VTaCSe2 [P3m1] was studied in rVV10, where its ΔE_f equals -0.66 eV/atom.
In3Ga4SbAs6 [Cm] was studied in DFT-r2SCAN, where its ΔE_f equals -0.36 eV/atom.
Within PET-MAD-S 1.6 (machine-learned potential), Ti3WIn2 [P4/mmm] is found to have an incompressibility of 106 GPa.
V3Co6ZnGa2 [Immm] was studied in PET-OMat-S (machine-learned potential), where its G_VRH equals 98.91 GPa, its aggregate Young's modulus Y (VRH) equals 254.4 GPa, its max. Γ phonon freq. (computed cell) equals 284.6 cm⁻¹, its E_mix (ref. VCo2Ga and VCo2Zn, both Fm-3m) equals 1.290 meV per atom, its ν_VRH equals 0.286 and its polycrystalline longitudinal sound velocity equals 6.312 km/s.
Within rVV10, TiSnS2Te2 [P3m1] is found to have an elastic stiffness coefficient c33 of 38.80 GPa, an elastic stiffness coefficient c44 of 9.27 GPa and a ν_VRH of 0.292.
Mn3ZnC [Pm-3m] (ε_biax = -1.2% in the (110) plane) was studied in DFT-PBEsol (remark: without LO-TO splitting), where its highest optical phonon frequency at Γ equals 786 cm⁻¹.
Within WC, Rb2MgCdF6 [Fm-3m] (remark: without LO-TO splitting) is found to have a highest optical phonon frequency at Γ of 492 cm⁻¹.
Within r2SCAN+SOC, WCoIr [Imm2] is found to have a calculated bandgap energy of 0.00 eV.